gaseous Cu(acac)(C2Me2)⁺, doublet, cation of: (acetylacetonato)(2-butyne)copper by ωB97X-D3(BJ) -> center-to-ligand d_min(Cu–O) 1.816 angstrom, max. central atom-ligand distance d(Cu-O) 1.852 angstrom, Cu–C distance (center to ligand) 2.164 angstrom, smallest C2Me2-Cu-O angle 111 degrees, largest C2Me2-Cu-O angle 150 degrees, θ_O-Cu-O 99 deg